## HfTi3C3N [R3m], -1.5% biaxial strain in the (0001) plane, other dimensions held
DFT-PBEsol results
DOS within ~0.2 eV of EF: 0.179 states/eV per atom
E_strain: 10.16 meV per atom
average in-plane stress (σxx + σyy)/2 (tensile > 0): -10.63 GPa

## intermetallic InAl2 [I4/mmm, #139], under 4 GPa
DFT (LDA) results
DOS within ~0.2 eV of EF: 0.410 states/eV per atom

## vanadium nitride VN [P-6m2, #187], lattice parameters set to WN values
DFT (r2SCAN) results
remark: doubtful
DOS within ~0.2 eV of EF: 0.116 states/eV per atom

## Bi-IV
DFT (LDA) results
DOS within ~0.2 eV of EF: 0.517 states/eV per atom

## zirconium phosphide ZrP2 [P6/mmm, #191]
DFT (r2SCAN) results
DOS within ~0.2 eV of EF: 0.545 states/eV per atom

## Pt4SiGe3 [Pm]
LDA+SOC results
DOS within ~0.2 eV of EF: 0.264 states/eV per atom

## cadmium tin telluride CdSnTe2 [P4mm, #99]
r2SCAN+rVV10 results
DOS within ~0.2 eV of EF: 0.273 states/eV per atom
average electron speed at the Fermi level: 5.318 10⁵ m/s

## CsCl-type ErZn, under uniaxial strain of +2% in the [110] direction, other dimensions fixed
DFT-PBEsol results
DOS within ~0.2 eV of EF: 2.410 states/eV per atom
average electron speed at the Fermi level: 1.230 10⁵ m/s
spin polarization near the Fermi level: -75.00 %
largest on-site spin moment: 2.433 μ_B
E_strain: 2.755 meV per atom
uniaxial tensile stress (negative in compression): 2.074 GPa

## barium bismuth niobium oxide Ba2BiNbO6 [P4/mmm, #123]
DFT-PBE results
DOS within ~0.2 eV of EF: 0.105 states/eV per atom

## L12 FePt3 [Pm-3m, #221]
DFT-PBE results
remark: not the ground state
DOS within ~0.2 eV of EF: 1.097 states/eV per atom
spin polarization near the Fermi level: -38.62 %
shear modulus (VRH average): 87.58 GPa
Young's modulus (Voigt–Reuss–Hill average): 232.9 GPa
elastic stiffness constant C11: 316.6 GPa
elastic stiffness constant C12: 183.9 GPa

## In2GaAlSe6 [R3]
TPSS results
remark: doubtful
DOS within ~0.2 eV of EF: 0.010 states/eV per atom

## lanthanum ruthenium aluminum oxide La2RuAlO6 [I4/m, #87], (001) plane strained biaxially by -0.75%
DFT-PBEsol results
DOS within ~0.2 eV of EF: 0.432 states/eV per atom
spin polarization near the Fermi level: -83.13 %
largest on-site spin moment: 0.701 μ_B
E_strain: 1.452 meV per atom
average in-plane stress (σxx + σyy)/2 (tensile > 0): -2.612 GPa